Simulation summary

- Cd4As5P3 in P1: PBEsol ΔH_mix relative to CdP2 (Pna21) and CdAs2 (Pna21) 21.16 meV per atom
- Cd4As7P in P1: HSEsol (remark: doubtful: it includes the strain energy of another functional's geometry) ΔH_mix relative to CdP2 (Pna21) and CdAs2 (Pna21) 8.181 meV per atom
- Cd4As3P5 in P1: AM05 (remark: doubtful: it includes the strain energy of another functional's geometry) ΔH_mix relative to CdP2 (Pna21) and CdAs2 (Pna21) 23.60 meV per atom